1. Mg5S4Te [I-4m2]: PET-OMat-S (machine-learned potential) (remark: without LO-TO splitting) top optical phonon 379 cm-1
2. spinel Rh2CoO4: PBEsol+U mean electron mass 0.46 m_e
3. NiCoSi [P63/mmc]: DFT-PBEsol density of states at the Fermi level 0.646 states/eV per atom, spin polarisation near the Fermi level -14.47 %, largest spin moment on one atom 0.203 μB
4. ordered Ga1.5In0.5O3 [R3]: DFT-PBEsol energy of formation -1.86 eV/atom
5. AlTa3C2 MAX phase: DFT-PBE density 12.28 g/cm³, mean distance to the nearest neighbour 2.310 Å, lattice constant a 3.102 Å, lattice constant c 19.27 Å, mean distance from the Ta site to its first shell of neighbours 2.208 Å; vs experiment: density = 12.2 g/cm³ (theoretical density from lattice parameters), a = 3.09, c = 19.15 Å (MAX phase)
6. fluorite-type Ga2Au: SevenNet-0 (machine-learned potential) lowest optical phonon at the zone centre (negative if imaginary) 111.9 cm⁻¹
7. VNbTi2N4 [R3m], +3% biaxial strain in the (10-10) plane, other dimensions held: DFT-PBEsol density of states within about 0.2 eV of the Fermi level 0.544 states/eV per atom, energy relative to the unstrained cell 36.25 meV/atom, mean in-plane stress, positive in tension 19.38 GPa
8. Ir2W3Ti3 [Pmm2], -2.4% biaxial strain in the (001) plane: DFT-PBEsol density of states within about 0.2 eV of the Fermi level 0.596 states/eV per atom, energy relative to the unstrained cell 33.81 meV/atom, mean in-plane stress, positive in tension -15.26 GPa